Simulation summary

orthorhombic MgO2S3Zn4 in Imm2
functional: PBEsol
hole conductivity effective mass (directional harmonic mean): 0.454 mₑ
Voigt–Reuss–Hill shear modulus: 33.87 GPa
Hill Young's modulus EH: 90.54 GPa
highest Γ-point phonon frequency of the simulation cell: 528.4 cm^-1
enthalpy of mixing ΔH_mix from the Imm2 end members MgZn4O5 and MgZn4S5: 56.62 meV/atom
Poisson's ratio (Hill): 0.336

paratellurite (O2Te), (001) face, film 7.4 angstroms in thickness
functional: PBE+D3
remark: doubtful: it includes the strain energy of another functional's geometry
specific surface energy: 0.21 J/m^2

monoclinic Co3NiSi4 in P2_1
functional: PBE
formation energy per atom: -0.54 eV atom⁻¹

monoclinic MoSeTe in Cm
functional: r2SCAN+rVV10
a-axis length: 28.21 Å
b: 3.424 Å
lattice parameter c: 5.922 Å
volumetric mass density: 7.184 g/cm3
mean nearest-neighbour distance: 2.599 Å
lattice angle β of the conventional cell: 102.1 degrees